formula  symmetry  case  method  result
AlBO3 (aluminum orthoborate)  C2/c  temperature: 300  r2SCAN  largest principal value of the r2SCAN BTE lattice thermal conductivity tensor at room temperature 43.60 W m⁻¹ K⁻¹; mean κ_lat at room temperature with no phonon–isotope scattering (r2SCAN phonon BTE) 33.37 W m⁻¹ K⁻¹; τ_4ph⁻¹/τ_tot⁻¹ for heat-carrying modes (r2SCAN-BTE, T = 300 K) 3.0 %; phonon mean free path at 50% cumulative lattice thermal conductivity at room temperature (BTE, r2SCAN) 78.6 nm; κph,a (300 K, r2SCAN BTE) 29.98 W m⁻¹ K⁻¹; b-axis lattice thermal conductivity at room temperature from the Boltzmann transport equation with r2SCAN 27.37 W m⁻¹ K⁻¹
PbTl2TeCl2  I4/mmm  -  r2SCAN+rVV10  density 6.82 g/cm3; energy relative to competing phases 48 meV atom⁻¹; E_coh 3.08 eV/atom
ZnHgGeS4  I-4  -  r2SCAN+rVV10  average volume per atom 22.7 Å³ per atom
Na2C3O6  C2/c  -  PBEsol  density 1.88 g/cm3; energy relative to competing phases 59 meV atom⁻¹
yttrium aluminum oxide (Y6Al2O)  Fm-3m  (111) surface  PBEsol  E_surf 1.13 J/m2
HgIn2Se4 (mercury indium selenide)  P-42m  -  r2SCAN  high-frequency dielectric constant ε∞ (r2SCAN) 7.66
neodymium titanium niobium oxide (NdTiNbO6)  P3  -  r2SCANh  average volume per atom 13.1 Å³ per atom
ScB3  P6/mmm  (11-22) surface  r2SCAN  work function φ 2.78 eV
rock-salt calcium selenide  -  temperature: 300  r2SCAN  κL along c at room temperature (r2SCAN-BTE) 16.30 W m⁻¹ K⁻¹
low-temperature tetragonal NiLa2O4  -  -  r2SCAN+U  shear modulus G 54 GPa; Young modulus 143 GPa
intermetallic BaMgBe4  P6/mmm  spin polarization neglected  r2SCAN  density 3.08 g/cm3; E_coh 2.86 eV/atom; electronic DOS g(EF) 0.43 per eV per atom
MoTi2C2N  P6_3/mmc  -  r2SCAN  net spin moment 0.00 μB per atom